Simulation summary

crystal; system; functional; remark; result
an O vacancy near the interface of Al2O3 on As-terminated In0.5Ga0.5As(001); 1.8 Å into the amorphous Al2O3 from interface 1, the upper As-terminated (001) face of In0.5Ga0.5As against Al2O3, total charge +1, reaction: H in the O vacancy → the vacancy + H on a nearby anion; HSE06 + transition-state theory with a kT/h prefactor; "one path at one site in one model; an end point may not be fully relaxed; may include a change elsewhere in the stack; more than one step, with one saddle converged; not checked against measurements"; "log10 of the zero-point-corrected forward rate per second (at 125 °C) -1.8; log10 of the zero-point-corrected forward rate per second (at 400 °C) 4.4"
Si_db (back-bonded to three O) near the interface of a nitrided SiO2 film on a Si(001) substrate; 5.8 Å into the amorphous SiO2 from interface 1, total charge 0, reaction: Si-H → bare Si + H on a nearby anion; r2SCAN + transition-state theory with a kT/h prefactor; "one path at one site in one model; the same calculation in HSE06 missed its lab check"; "log10 of the zero-point-corrected forward rate per second (at 125 °C) -31.8; log10 of the zero-point-corrected forward rate per second (at 400 °C) -13.3; log10 of the zero-point-corrected reverse rate per second (at 125 °C) 1.8; log10 of the zero-point-corrected reverse rate per second (at 400 °C) 6.6"
Ge dangling bond bonded to two Si atoms and one Ge atom near the interface between SiO2 and fully relaxed Si0.25Ge0.75(001); 1.4 Å into the Si0.25Ge0.75 from interface 1, total charge 0, reaction: Ge• + H2O → Ge-OH + H; HISS + transition-state theory with a kT/h prefactor; "one path at one site in one model; the released atom ends up bonded, not free; not checked against measurements"; "log10 of the zero-point-corrected forward rate per second (at 125 °C) -5.7; log10 of the zero-point-corrected forward rate per second (at 400 °C) 2.1; log10 of the zero-point-corrected reverse rate per second (at 125 °C) 0.1; log10 of the zero-point-corrected reverse rate per second (at 400 °C) 5.6"
regular Al-O bond near the a-Al2O3/a-InGa3Zn2O8 interface; 0.1 Å into the amorphous InGa3Zn2O8 from interface 1, total charge 0, reaction: among the atoms of Al-O + H2, a step that breaks In-O and H-H and forms In-H, Zn-O and O-H; HISS + transition-state theory with a kT/h prefactor; "one path at one site in one model; a more direct path may be much lower; not checked against measurements"; "log10 of the zero-point-corrected forward rate per second (at 125 °C) 0.9; log10 of the zero-point-corrected forward rate per second (at 400 °C) 6.0"
regular O site near the a-Al2O3/bixbyite In2O3(001) interface; 1.2 Å into the amorphous Al2O3 from interface 1, total charge +1, reaction: O-H → H on another O, sought towards the channel's middle; HISS + transition-state theory with a kT/h prefactor; "one path at one site in one model; not checked against measurements"; "log10 of the zero-point-corrected forward rate per second (at 125 °C) -3.3; log10 of the zero-point-corrected forward rate per second (at 400 °C) 3.5"
Si_2O≡Si• center near the interface in model 2 of HfO2/SiO2 on Si(001); 0.5 Å into the Si from interface 1, the upper (001) face of Si against SiO2, total charge 0, reaction: Si• + H2 → Si-H + H; LC-ωPBE + transition-state theory with a kT/h prefactor; "one path at one site in one model; the released atom ends up bonded, not free; the same calculation in HSE06 missed its lab check"; "log10 of the zero-point-corrected forward rate per second (at 125 °C) -0.9; log10 of the zero-point-corrected forward rate per second (at 400 °C) 5.0; log10 of the zero-point-corrected reverse rate per second (at 125 °C) -13.4; log10 of the zero-point-corrected reverse rate per second (at 400 °C) -2.4"
O-vacancy defect near the interface of an amorphous SiO2 film on amorphous InGaZnO4 (model #2); 1.2 Å into the amorphous InGaZnO4 from interface 1, total charge 0, reaction: the O vacancy + H2 → 2 H on its cations; RPBE + transition-state theory with a kT/h prefactor; "one path at one site in one model; not checked against measurements"; "log10 of the zero-point-corrected forward rate per second (at 125 °C) 0.8; log10 of the zero-point-corrected forward rate per second (at 400 °C) 6.0"
near-interface Si dangling bond with three N back-bonds at Si3N4 on both polar faces of GaN; 1.0 Å into the amorphous Si3N4 from interface 2, the N face, (000-1), of GaN against Si3N4, total charge 0, reaction: Si• + H2 → Si-H + H; r2SCAN+rVV10 + transition-state theory with a kT/h prefactor; "one path at one site in one model; not checked against measurements"; "log10 of the zero-point-corrected forward rate per second (at 125 °C) 7.7; log10 of the zero-point-corrected forward rate per second (at 400 °C) 10.1"